Calculated properties

hexagonal La2O3 (P-3m1), Ti on La's site, charge +2, spin 1/2, about Cs symmetry, nucleus: La with 7 O at 2.31 to 2.69 Å, 2.67 Å from the atom with the most spin by HSE (remark: the isotropic part lacks core polarization) → A_iso(¹³⁹La) -1.93 MHz, anisotropic ¹³⁹La hyperfine coupling constant b (A∥ = a + 2b) 27.1 MHz